DFT results

compound & system & theory & remark & activation energy (E$_{a}$) relative to the adsorbed reactant state [eV] \\
\hline
RhO* dissociation to Rh* and O* on the Rh(111) surface & - & rev-vdW-DF2 & this method missed its lab check & 0.13 \\
the reaction MoOCl4* → MoCl4* + O* on Mo(110) precovered with 3.6 C2H5 per nm² & 1.12 nm² cell & optB88-vdW//rev-vdW-DF2 & the same calculation in rev-vdW-DF2 missed its lab check on clean surfaces' barriers; the layer rearranges into a higher form than its reference, and a lower one may exist; an adsorbed state may be short-lived; it may split as it lands; the barrier may be too high, as the path starts above the reactants' lowest state & 0.50 \\
cyclo[C(CH$_{2}$CH$_{3}$)(O)CHCHCHCH]_ad → CH$_{3}$CH$_{2}$C(O)CHCHCHCH_ad on the (0001) surface of Ru & - & r2SCAN+rVV10//rev-vdW-DF2 & the same calculation in rev-vdW-DF2 missed its lab check & 0.57 \\
decomposition of surface-bound BF$_{3}$ to surface-bound BF$_{2}$ and fluorine adatom on Ir(111) & - & RPBE//rev-vdW-DF2 & the reactant is unbound in this method, so this means little & 1.14 \\
reaction Co(Cp)* → Co* + (Cp)* on Si-terminated CoSi2(111) & - & rev-vdW-DF2 & this method missed its lab check & 1.43 \\
the reaction CH2CCHCCH2* → CH2CCHCCH* + H* on Si-terminated PtSi(011) (axes b < a < c) & - & optB88-vdW//rev-vdW-DF2 & the same calculation in rev-vdW-DF2 missed its lab check & 1.46 \\
reaction Ta((CH3)3CNH)(NH)* → Ta((CH3)3CNH2)N* on N-terminated ε-TaN(10-11) & - & rev-vdW-DF2 & this method missed its lab check & 1.70 \\
reaction Cu(acac)2* → Cu(CH3C(O)CHC(CH2)O)(acac)* + H* on Al-terminated θ-CuAl2(001) precovered with 2.7 C2H5 per nm² & 1.83 nm² cell, acac: acetylacetonate & rev-vdW-DF2 & this method missed its lab check on clean surfaces' barriers; the surface itself rearranges; a bond is so stretched that an adsorbate may be little more than its pieces; it may split as it lands & 0.85 \\